Formula & Symmetry & Case & Method & Shortest Ba–Si separation, defect charge +4 [Å] & off-centre displacement of the Ba atom at charge +4 [Å] & Shortest Ba–Si separation, defect charge +3 [Å] & off-centre displacement of the Ba atom at charge +3 [Å] & Shortest Ba–Si separation, defect charge +2 [Å] & off-centre displacement of the Ba atom at charge +2 [Å] \\
\hline
3C-SiC & F-43m & Ba on C's site & HSE & 2.71 & 0.09 & 2.72 & 0.07 & 2.74 & 0.06 \\